ωB97M-V//r2SCAN+rVV10 run on alpha-AlF3 (01-12), 6-fold coordinated site, reaction Al* + 3 F* + 2 CO(g) → Al vacancy + AlF3(CO)2(g) at a top Al atom (originally bonded to 6 F), 1.92 nm² cell (remark: not checked against measurements) finished: energy change of the overall reaction per etched atom = 4.55 eV
ωB97M-V//r2SCAN+rVV10 run on GaF3(01-12) + 1 GaF3 unit, reaction Ga* + 3 F* + 3 HI(g) → GaI3(g) + 3 HF(g) at the added Ga atom (originally bonded to 6 F), 2.01 nm² cell (remark: r2SCAN+rVV10 missed its lab check on which materials etch) finished: energy change of the overall reaction per etched atom = 1.08 eV
ωB97M-V//r2SCAN+rVV10 run on ScF3(100) at its fivefold site, reaction Sc* + 3 F* + en(g) → Sc vacancy + ScF3(en)(g) (en = ethylenediamine) at a top Sc atom (originally bonded to 5 F), 1.62 nm² cell (remark: not checked against measurements; includes a rearrangement of the surface; the vacancy's form may be peculiar to r2SCAN+rVV10) finished: energy change of the overall reaction per etched atom = 3.28 eV
RPBE//r2SCAN+rVV10 run on β-PbF2 (111) surface, reaction Pb* + 2 F* + HNMe2(g) → Pb vacancy + PbF(NMe2)(g) + HF(g) at a top Pb atom (originally bonded to 7 F), 1.35 nm² cell (remark: r2SCAN+rVV10 missed its lab check on which materials etch; may include a rearrangement of the surface; the vacancy's form may be peculiar to r2SCAN+rVV10) finished: energy change of the overall reaction per etched atom = 3.74 eV